compound, space group, functional, volume [Å³ per atom]
monoclinic Lu2OS3, "Cm, monoclinic", MACE-MPA-0+D3(BJ) (machine-learned potential), 19.6